With r²SCAN+D4, we obtain for cubic SrB₆ [Pm3̄m, No. 221] an enthalpy of formation of -0.53 eV per atom. In the lab, SrB6 (Pm-3m) shows a formation enthalpy of -50.4 kcal/mol (298 K).
Calculations on zinc-blende AlP [F4̄3m, No. 216] with vdW-DF-cx yield a longitudinal acoustic velocity (vL) of 7.94 km/s, a transverse sound velocity of 4.44 km/s and a Debye temperature θD of 532 K. In the lab, it shows a Debye temperature of 687 K (300 K).